Calculated properties

PS (No. 15), at 3 GPa; DD-RSH-CAM; theoretical energy gap 2.70 eV
Y2ZrN3 (No. 164), at 8 GPa; DFT (r2SCAN); unit-cell parameter a 3.325 Å; cell length c 8.219 Å; mass per unit volume 6.565 g cm⁻³; mean nearest-neighbor separation 2.330 Å; shortest Y–neighbor distance in the first coordination shell 2.372 Å; longest Y–neighbour distance in the first coordination sphere 2.418 Å